First-principles data

Crystal, System, Theory, Remark, Result
amorphous In-Ga mixed oxide with a molar In-to-Ga ratio of 1:5, "Ga atom (bonded to 4 O at 1.82 to 1.84 Å), non-defective cell, melt-quench realization 6", LAK on r2SCAN geometries, such values missed their lab check; a learned potential made the glass, ⁷¹Ga QCC (C_Q) -10.5 MHz
amorphous Ga-Zn mixed oxide with a molar Ga-to-Zn ratio of 5:1, "Ga atom (bonded to 5 O at 1.88 to 2.02 Å) (the higher in coupling of 2 such), non-defective cell, melt-quench realization 8", r2SCAN with semicore states, such values missed their lab check; a learned potential made the glass, ⁷¹Ga QCC (C_Q) 29.9 MHz
amorphous-phase Ga2O3, "Ga atom (bonded to 5 O; 3.79 Å from the defect) at interstitial H (charge +1; as a hydroxyl; nearest metals Ga at 2.3 Å, Ga at 2.3 Å, Ga at 2.5 Å, Ga at 2.5 Å and Ga at 3.1 Å)", r²SCAN, such values missed their lab check; a learned potential made the glass, ⁷¹Ga QCC (C_Q) 8.0 MHz; electric field gradient asymmetry parameter 0.63